First-principles data

r2SCAN+rVV10 predicts that the band of the Si-Si stretch of SiH2 bonded to Si (one mode per cell) at the reacting site after the step Si2H6(g) → Si2H5* + H* (at the two atoms of one dimer (bare Si and bare Si)) on clean Si(001)-2×1 (2.4 nm² cell) (remark: not checked against measurements; this method's intensities are noisy on Si and Ge, and weak ones by twofold or more; the product may have lower forms) has an infrared band strength per cell for out-of-plane polarisation of 1.2 km/mol.
rev-vdW-DF2 predicts that the band of the skeletal bend at Si bonded to C and three O (mixed with the skeletal bend at C bonded to two C and Si; skeletal bend at CH bonded to two C; one mode per cell) at the reacting site after the step O-H* + SiPh(OMe)3 → O-SiPh(OMe)2* + MeOH on α-cristobalite SiO2(101) surface with 4.9 single silanol groups per nm² (in-plane cell area of 1.6 nm²) (remark: not checked against measurements; the product may have lower forms) has an infrared band strength per cell for out-of-plane polarisation of 0.0 km/mol.